a-SiO₂ with an OH site density of 4.1 sites/nm², reaction O-[C4H12NSi]* + MoO2Cl2 → O-MoOCl2(O[C4H12NSi])* at a full inhibitor layer of bis(dimethylamino)dimethylsilane (bound by SiMe2(NMe2)2 + H* → SiC4H12N* + C2H7N; 2.1 per nm²), simulation cell cross-section 1.45 nm² by r2SCAN+rVV10 (remark: one patch of a glass that a learned potential made; the slab has a lower form) → min of the two reacting Si-O distances at the TS 1.89 angstrom, longer reacting Si-O distance at the transition state 2.09 angstrom, transition-state Mo–O distance (reacting atoms) 2.25 angstrom